Calculated properties

r²SCAN run on fluorite AuAl2(110) with 16.3 O atoms per nm², deposited at random and annealed, averaged over 2 configurations, surface cell area 153 Å² (remark: not checked against measurements; the bare face reconstructs in this cell) finished: k∥-conserving fraction of electron reflection = 0.29, electron band-switching probability on reflection = 0.50
HSE06-D3//r²SCAN+rVV10 run on imidazole adsorbed on Si(100)-(2×1), with one OH and one H on each dimer, and every OH on the same side of the row, intact molecule, surface coverage 0.85 nm^-2 (remark: not checked against measurements) finished: binding energy to the surface (negative if bound) = -0.82 eV
LAK on r²SCAN geometries run on amorphous Ga-Zn mixed oxide with a molar Ga-to-Zn ratio of 1:2, O vacancy (charge +1; the missing O was bonded to 1 Ga and 3 Zn; nearest metals Ga at 1.6 Å, Zn at 2.3 Å, Zn at 2.4 Å, Zn at 2.5 Å and Ga at 3.5 Å) (remark: not checked against measurements; a learned potential made the glass; this form is never the stable one in HSE06) finished: rms width of the whole ESR spectrum from In, Ga and H hyperfine coupling = 75.7 mT, rms EPR linewidth ΔB_rms (whole pattern, In, Ga and H hyperfine structure, top-contributing nucleus left out) = 1.2 mT, participation ratio P of the spin distribution (~160-atom cell, whole cell = 1) = 0.043
r²SCAN-D4//ωB97X-D3(BJ) run on gas-phase dissociative ionization e⁻ + InHMe2 → InHMe⁺ + CH3 + 2 e⁻ (remark: not checked against measurements) finished: reaction threshold energy from thermochemistry at 0 K = 8.76 eV